Calculated properties

compound  symmetry  system  functional  remark  result  experiment
Cd₂Si₂AsP₃  C2  -  r2SCAN meta-GGA  -  density ρ 4.27 g/cm3; decomposition energy (negative if stable) 3 meV atom⁻¹; cohesive energy per atom 3.33 eV per atom  -
palladium hydride (Pd₄H₃)  Cmmm  -  DFT (PBEsol)  -  E_f -0.15 eV per atom  -
K₂Sb₄S₇  R3̄m  -  r2SCAN meta-GGA  -  density ρ 3.93 g/cm3; decomposition energy (negative if stable) 204 meV atom⁻¹; cohesive energy per atom 2.96 eV per atom; N(EF) 0.59 per eV per atom  -
Pr₃Yb₃B₅O₁₅  P6₃mc  -  HSE06 hybrid DFT  4f moments left out  magnetic moment 0.00 μ_B/atom  -
Ca-Ag-Bi compound Ca₂AgBi  Fm3̄m  -  r2SCAN+rVV10  -  E_f -0.68 eV per atom  -
Ca-Tl-Pb compound Ca₄TlPb₃  I4/mmm  -  r2SCAN meta-GGA  -  volume 29.2 Å3/atom  -
AlGaZnGeN₄  I4̄  temperature: 600, bands: hse06, carriers: holes, doping: 21  perturbation theory (r2SCAN)  -  electronic contribution to the dielectric constant as entered in AMSET 5.2  -
Li-La-Bi compound Li₃La₃Bi₄  I4̄3d  -  r2SCAN meta-GGA  -  computed band gap 0.49 eV  -
scandium titanium nitride (ScTiN₂)  I4₁/amd  -  r2SCAN meta-GGA  -  compression modulus 253 GPa  -
HfAl4C4  R-3m  -  HSE06 hybrid DFT  -  computed band gap 0.72 eV  -
Na-Li-Sn compound NaLi₂Sn  Fm3̄m  -  r2SCAN meta-GGA  -  smallest eigenvalue of the plasma frequency tensor 4.97 eV; ωp,mid/ωp,max (principal values) 1; solar absorption efficiency of a flat surface 44 %; visible light transmittance of a film 10 nm thick 87 %; Q_LSP (−ε′/ε″) at 633 nm 0.00; reflectance (633 nm) 17 %  -
tantalum tungsten boride (Ta₃W₄B₂)  Cmmm  -  r2SCAN meta-GGA  -  compression modulus 296 GPa  -
Na₃SbSeS₃  R3c  -  r2SCAN+rVV10  -  hydrostatic piezoelectric strain constant 10.0 pC/N; minimum principal piezoelectric strain coefficient for a field along the polar axis -6.2 pC/N; maximum shear piezoelectric coefficient 24.1 pC/N; maximum thickness-shear electromechanical coupling coefficient k² 6.7 %  -
RuB4  P42/nmc  -  HSE06 hybrid DFT  -  computed band gap 2.38 eV  -
In₆BeAs₄Se₄  P4̄2m  (001) surface plane  r2SCAN+rVV10  -  surface formation energy 0.54 J m-2  -
magnesium cadmium zinc nitride (Mg₄CdZnN₄)  P4/mmm  -  r2SCAN meta-GGA  -  volume 16.6 Å3/atom  -
V₃Cu₂Sr₂AgO₁₂  I4₁/a  temperature: 300  Boltzmann equation in PET-OMat, on a structure that the potential relaxed and DFT didn't  -  average lattice thermal conductivity at 300 K from the Boltzmann transport equation with a machine-learned potential 0.82 W/m·K; lattice thermal conductivity (LTC) along the highest-LTC direction, MLFF-based BTE, 300 K 0.90 W/m·K; lattice thermal conductivity along the least conductive direction at 300 K (BTE, machine-learned potential) 0.65 W/m·K; max/min LTC anisotropy at 300 K (MLIP-BTE) 1.38; κL,avg (300 K, isotopically pure, BTE, MLIP) 0.82 W/m·K; mean ratio of phonon linewidth to phonon frequency at 300 K from the Boltzmann equation with MLIP force constants 6.79 %  -
AlIn₁₈Zn₅O₅N₁₉  Pm  (011) surface plane  r2SCAN+rVV10  -  surface formation energy 1.57 J m-2  -
ScGa3S6  P-31c  -  r2SCAN meta-GGA  -  E_f -1.12 eV per atom  -
chromium phosphide (CrP)  P6̄m2  -  G₀W₀@r2SCAN  -  τe at 2 eV (G₀W₀) 4.1 fs; single-shot GW inelastic MFP of excited electrons at 2 eV 1.7 nm; single-shot GW inelastic MFP of excited electrons at 5 eV 0.9 nm; inelastic lifetime τ of 2 eV holes in the G0W0 approximation 4.9 fs; hole λ_inel (2 eV, G₀W₀) 1.2 nm  -
cesium cadmium telluride (Cs₂Cd₂Te₃)  C2/c  -  r2SCAN meta-GGA  -  compression modulus 20 GPa  -
Zr₂Sc₄Si₆O₁₉N₂  C2/m  -  HSE06 hybrid DFT  -  computed band gap 4.08 eV  -
Ca-In-Sn compound CaInSn  P6₃/mmc  (112̄4) surface plane  DFT (PBEsol)  -  work function Φ 3.68 eV  -
Hf-Ir-Sn compound HfIrSn  P6̄2c  -  r2SCAN meta-GGA  -  G-modulus 81 GPa; modulus of elasticity in tension 210 GPa  -
Sc3Rh4Al  P4/nmm  -  r2SCAN meta-GGA  -  density ρ 7.61 g/cm3; decomposition energy (negative if stable) 19 meV atom⁻¹; cohesive energy per atom 5.78 eV per atom; N(EF) 0.23 per eV per atom  -
gallium germanide (GaGe)  Cmcm  -  r2SCAN meta-GGA  -  vF (rms) 11.72 10⁵ m/s; plasma frequency ωp along a 6.04 eV; plasma frequency ωp along b 7.60 eV; ωp (E ∥ c) 8.43 eV  -
indium telluride (In₆Te₅)  R3̄m  -  r2SCAN+rVV10  -  compression modulus 31 GPa  -
barium bismuth oxide (Ba₅Bi₆O₁₈)  R3̄  -  r2SCAN meta-GGA  -  G-modulus 46 GPa; modulus of elasticity in tension 116 GPa  -
sodium bismuth selenide (NaBiSe₂)  R3̄m  -  r2SCAN meta-GGA  -  clamped-ion dielectric permittivity ε(∞) 9.19; lowest optical phonon frequency at Γ 65 cm-1; highest zone-centre phonon wavenumber with the longitudinal-optical (LO) correction 200 cm-1; average frequency of the IR-active modes 69 cm-1  -
scandium palladium germanide (Sc₂PdGe₃)  P6₃/mmc  -  r2SCAN meta-GGA  -  volume 18.2 Å3/atom  -
tantalum iridium indium antimonide (Ta₂Ir₂InSb)  P4̄m2  -  r2SCAN+rVV10  -  compression modulus 200 GPa  -
wurtzite CdSe  -  -  r2SCAN meta-GGA  -  density ρ 5.51 g/cm3; decomposition energy (negative if stable) -416 meV atom⁻¹; cohesive energy per atom 2.56 eV per atom  density = 5.6738 g/cm³ (wurtzite, 298 K, X-ray density), cohesive energy = 484 kJ/mol (heats of formation)